At the WC level, FeTe in P63/mmc shows a density of states within about 0.2 eV of the Fermi energy of 1.019 states/eV per atom, an avg. Fermi velocity vF of 3.035 10⁵ m/s, a spin polarization around the Fermi energy of -44.44 % and a maximum local spin moment of 2.298 Bohr magnetons. As measured, FeTe (P4/nmm) has an ordered moment of 2 μB (for Fe, approximate value, slight excess Fe, neutron diffraction). According to DFT (r2SCAN), BaCu2FeS4 in No. 121 has a density of states within about 0.2 eV of the Fermi energy of 0.374 states/eV per atom, a spin polarization around the Fermi energy of 78.58 % and a maximum local spin moment of 3.579 Bohr magnetons. At the DFT (PBEsol) level, Cd3PtGa3Ge2 in No. 189 (remark: doubtful) shows a density of states within about 0.2 eV of the Fermi energy of 0.439 states/eV per atom. According to BEEF-vdW, CaCo5 in No. 191 has a density of states within about 0.2 eV of the Fermi energy of 1.569 states/eV per atom, a spin polarization around the Fermi energy of -83.34 % and a maximum local spin moment of 1.704 Bohr magnetons.